First-principles data

half-Heusler SnPdZr by HISS → computed bandgap energy E_g from HISS 0.61 eV, computed HISS minimum direct gap minus fundamental gap 1.02 eV
TlCsBr3 [No. 225] by HISS → computed bandgap energy E_g from HISS 0.82 eV, computed HISS minimum direct gap minus fundamental gap 0.76 eV
Al4Zn2Cu2Te9 [No. 5] by HISS → computed bandgap energy E_g from HISS 2.64 eV, computed HISS minimum direct gap minus fundamental gap 0.19 eV
ordered BSe0.5S0.5 [No. 160] by HISS → computed bandgap energy E_g from HISS 3.27 eV, computed HISS minimum direct gap minus fundamental gap 1.37 eV